Computed values

1. Hf2CoCu3Al2 (P3m1), +0.8% axial strain in the [11-20] direction: r²SCAN+rVV10 DOS within ~0.2 eV of E_F 0.483 states/eV per atom, E_strain 0.656 meV atom⁻¹, stress along the uniaxial loading direction (positive for tension) 1.741 GPa
2. low quartz (SiO2), [0001]–[11-20] shear strain: +3%: MVS (remark: doubtful) harmonic mean of the directional hole effective masses 2.869 mₑ
3. CaAg6Sn2 (P4/mmm): r²SCAN-L formation energy -0.12 eV atom⁻¹
4. Sn3S2Te4 (P3m1), +1.5% axial strain in the [11-20] direction: rev-vdW-DF2 DOS within ~0.2 eV of E_F 0.424 states/eV per atom, stress along the uniaxial loading direction (positive for tension) 0.537 GPa
5. PdGe2 (Cmce): r2SCAN meta-GGA lattice parameter along the a axis 11.62 Å, b-axis lattice constant 6.004 Å, unit-cell edge length c 5.981 Å, volumetric mass density 8.015 g/cm^3, ⟨d_NN⟩ 2.580 Å, shortest center-to-vertex distance in the Ge coordination polyhedron 2.541 Å
6. TiCo6Ge6 (P6/mmm): GGA-PBEsol elastic constant C33 430.7 GPa, elastic constant C44 101.4 GPa, ν_VRH 0.258, v_L (polycrystal) 6.330 km s⁻¹, isotropic aggregate V_S 3.616 km s⁻¹, Debye temperature (elastic) 515.9 K
7. ordered Cd0.5Hg0.25Zn0.25S (Cm): SevenNet-0 (machine-learned potential) V/N 24.9 Å³ per atom
8. Au2AsBi (I-42d): AM05 DOS within ~0.2 eV of E_F 0.512 states/eV per atom
9. Mn4CoAl5 (P4/mmm), under biaxial strain of -0.5% in the (001) plane: WC DOS within ~0.2 eV of E_F 0.484 states/eV per atom, spin polarisation of the electronic states near the Fermi level -29.35 %, largest local magnetic moment (spin contribution) 2.415 μB
10. Sn2ZrSeTe5 (P3m1): r²SCAN+D3(BJ) volumetric mass density 6.222 g/cm^3, ⟨d_NN⟩ 2.889 Å, lattice parameter along the a axis 4.022 Å, average distance from the Sn site to its 6 nearest neighbors 2.889 Å
11. Sr4Ag3Ga (Pmm2): r2SCAN meta-GGA DOS within ~0.2 eV of E_F 0.637 states/eV per atom, G_H 13.19 GPa, aggregate Young's modulus Y (VRH) 34.49 GPa, ν_VRH 0.308, v_L (polycrystal) 3.111 km s⁻¹, isotropic aggregate V_S 1.640 km s⁻¹
12. Pd5AuSn3 (P63/mcm), pressurized to 2.5 GPa: r²SCAN+SOC calculated band-gap energy 0.00 eV
13. InAl5N6 (P3m1), under biaxial strain of -3% in the (0001) plane: GGA-PBEsol electron effective mass m* 0.41 mₑ
14. Co7Pt (Fm-3m), under biaxial strain of +1% in the (001) plane: EAM (force field) E_strain 0.848 meV atom⁻¹, mean biaxial stress (tension positive) 1.137 GPa
15. IrPtNi2Al4 (I4mm): MACE-MPA-0 (machine-learned potential) formation energy -0.80 eV atom⁻¹
16. C3HClTe3 (P21/c), pressurized to 4 GPa: r²SCAN+D3(BJ) calculated band-gap energy 0.72 eV